compound	symmetry	system	theory	remark	result	measured
WCrB2 (010)	Amm2	6.1 Å thick layer	SevenNet-l3i5 (machine-learned potential)	-	surface energy γ 3.33 J/m2	-
Pt3V (111)	Pm-3m	11.3 Å thick layer	DFT (PBE)	-	surface energy γ 1.69 J/m2	-
SnNiAs2	R3m	-	DFT (PBE)	-	formation energy per atom -0.02 eV atom⁻¹	-
NbAsP	-	(100) film, about 8 Å thick (on the ordered crystal's own axes), with Si for the outermost As	DFT (PBEsol)	-	computed electronic band gap 0.00 eV	-
InYSSe2	-	atomically thin sheet	PW91	doubtful	ionization potential 6.92 eV	-
NiMoSi	-	(110)-cut slab, approximately 10 Å thick, indexed in the ordered unit cell, with Cr on the outermost Mo sites	DFT (PBE)	-	net magnetization 0.62 μB per atom	-
WMoSO3	Amm2	-	revTPSS	-	electronic DOS in a window of about ±0.4 eV centered on the Fermi energy 0.425 states/eV per atom	-
SnGeSe4	P2/m	sheet, 2 layers	optB86b-vdW	-	E_vac − E_F 5.84 eV	-
Fe2CoNi	P4/mmm	(110) surface, 4.1 Å film	DFT (PBEsol)	doubtful: the cells may differ in a second way, such as a distortion that only some of them made, so their differences needn't come from the stated change	surface energy γ 2.26 J/m2	-
NbTaLiNaO6	R3	neutral vacancy on the Na sublattice, 40-atom simulation cell	DFT (PBEsol)	-	computed largest eigenvalue gap in the neighborhood of the Fermi level 3.005 eV; computed energy gap between occupied and unoccupied states 0.000 eV	-
Al3GaP4	P-43m	neutral Al-on-P antisite, 32-atom cell	DFT (PBEsol)	-	net μ_spin per cell 2 μ_B; largest local spin magnetic moment μ_spin 0.196 μ_B	-
zinc-blende GaP	F-43m	-	DFT (PBE)	-	static relative permittivity 12.9	static permittivity = 11.1 (zincblende, 298 K)
PtSSe	C2/m	Sb atom occupying a Pt lattice site (next to 2 S and 4 Se), doped with 8.33% antimony	PBE+D3(BJ)	-	electronic DOS in a window of about ±0.4 eV centered on the Fermi energy 0.211 states/eV per atom	-
Ga3InP2Sb2	Cm	-	DFT (PBEsol)	-	unit-cell parameter a 7.213 Å; lattice parameter b 4.168 Å; unit cell dimension c 13.83 Å; calculated density 5.105 g/cm^3; mean nearest-neighbour (NN) spacing 2.500 Å; mean separation ⟨d⟩ between indium and its 4 closest neighbors 2.552 Å	-
L1₁-ordered CuPt (10-10)	-	6.3 Å thick layer	AM05	-	electronic DOS in a window of about ±0.2 eV centered on the Fermi energy 0.848 states/eV per atom	-
W2MoSi6	Fmmm	(010) surface, 7.9 Å film	DFT (PBE)	-	surface energy γ 2.38 J/m2	-
MoW3N4	P-6m2	-	DFT (r2SCAN)	-	unit-cell parameter a 5.720 Å; unit cell dimension c 2.888 Å	-
Hg2SeTe	P3m1	-	DFT (PBE)	-	unit-cell parameter a 4.566 Å; unit cell dimension c 7.477 Å; calculated density 7.476 g/cm^3; mean nearest-neighbour (NN) spacing 2.758 Å; shortest interatomic contact 2.715 Å	-
Si2CGe	Cm	-	PET-OMat-S (machine-learned potential)	-	formation energy per atom 0.18 eV atom⁻¹	-
CoAl3	R-3m	(11-20) surface, 7.0 Å film	DFT (PBEsol)	-	mean nearest-neighbour (NN) spacing 2.464 Å; extent of the slab's atomic coordinates along the surface normal 5.730 Å; shortest interatomic contact 2.312 Å	-
Ga3As2Sb	P3m1	neutral As antisite on the Sb site (site 2 of 2), 36-atom simulation cell	DFT (PBE)	-	mean outward displacement of first-shell atoms from the defect site -0.130 Å; displacement d_max of the most displaced host atom 0.133 Å	-
α-Ga2O3 (0001)	R-3c	6.8 Å thick layer	revTPSS	-	computed E_g^dir 3.054 eV	bulk Ga2O3 (α (corundum), R-3c): smallest direct gap = 5.3 eV
MgZnO2	R-3m	(10-10) surface, 3.5 Å film	HSE06+D3(BJ)	-	computed electronic band gap 2.92 eV	Mg0.5Zn0.5O (alloy): band gap = 4.5 eV (film, metastable solid solution)
SnSi7C8	Cm	neutral vacancy on the Si sublattice (site 5 of 7), 32-atom cell, μ_i = μ_i(pure element)	DFT (PBEsol)	-	formation enthalpy 7.36 eV	-